Simulation summary

According to r2SCAN, an O atom (bonded to 3 In and 1 Ga; 3.81 Å from the defect) at interstitial H (charge -1; as H on metal; nearest metals Zn at 1.7 Å, In at 1.9 Å, Zn at 2.4 Å, In at 3.1 Å and Ga at 3.5 Å) in InGaZnO4 in the amorphous state (remark: such values missed their lab check; a learned potential made the glass; usually not the lowest form at this charge) has a quadrupole coupling C_Q of ¹⁷O of 2.29 MHz and a field-gradient asymmetry η of 0.48.